Computed values

## Hf₂Zn₃ [Cmcm, orthorhombic]
r2SCAN+SOC results
remark: doubtful: it includes the strain energy of another functional's geometry
ΔEf: -0.24 eV per atom

## NbW5Mo2 [I4/mmm], Ti substituting for Nb, 1 in 4
r2SCAN+rVV10 results
density of electronic states g(E) within roughly 0.4 eV on either side of the Fermi level: 0.412 states/eV per atom

## Zr6MnSn2 [P-62m]
DFT-r2SCAN results
ΔEf: -0.36 eV per atom

## (100) ordered Hf₀.₅Ti₀.₅S₂ surface [P2₁, monoclinic], film thickness 17.4 Å
SCAN+rVV10 results
EA: 5.61 eV

## GeNO₂ [Pm, monoclinic], neutral O vacancy (site 3 of 4), supercell size: 32 atoms, reference: pure elements
rVV10 results
defect formation energy: 3.32 eV

## Br₂Sn [P3̄m1, trigonal], two-dimensional crystal, 4L
r2SCAN+rVV10 results
average nearest-neighbor distance: 2.997 Å
distance between the outermost atomic planes: 22.48 Å
mean layer spacing: 6.370 Å

## CuIrSrZn [R3m, rhombohedral], neutral Cu antisite on the Zn site, supercell size: 32 atoms, reference: pure elements
DFT-r2SCAN results
defect formation energy: 0.65 eV

## Heusler Ru₂SnZr
DFT (LDA) results
density of electronic states g(E) within roughly 0.4 eV on either side of the Fermi level: 0.219 states/eV per atom

## Y2InSn2 [P4/mbm], neutral In vacancy, 30-atom cell
DFT-r2SCAN results
density of electronic states g(E) within roughly 0.4 eV on either side of the Fermi level: 0.425 states/eV per atom

## N₂RuZr₄ [Cmcm, orthorhombic]
DFT-r2SCAN results
density of electronic states g(E) within roughly 0.4 eV on either side of the Fermi level: 0.454 states/eV per atom

## (110) Pt₂Si₃Y₃ surface [Cmcm, orthorhombic], film thickness 7.8 Å
DFT-HSE06 results
electron work function: 3.26 eV

## Rh₇Ru₅ [P2/m, monoclinic], Ni substituting for Rh (next to 5 Rh and 7 Ru), sublattice concentration 1/14
DFT-r2SCAN results
substitution energy E_sub: 0.31 eV

## In3PSb2 [P-3m1], Si substituting for P, 1 in 4
r2SCAN+SOC results
density of electronic states g(E) within roughly 0.4 eV on either side of the Fermi level: 0.474 states/eV per atom

## In6TeSe2S12 [I4/m]
DFT-r2SCAN results
volume: 25.4 A^3/atom

## N₂SiSnTi₄ [P6̄m2, hexagonal], Cl substituting for N, sublattice concentration 1/8
DFT-PBEsol results
substitution energy E_sub: 4.01 eV

## Au₂InZr₂ [P4₂/mnm, tetragonal]
DFT-r2SCAN results
mass per unit volume: 11.29 g/cm^3
average nearest-neighbor distance: 2.825 Å
lattice parameter along the a axis: 7.577 Å
unit-cell parameter c: 7.085 Å
mean interatomic distance between zirconium and its 14 nearest neighbouring atoms: 3.202 Å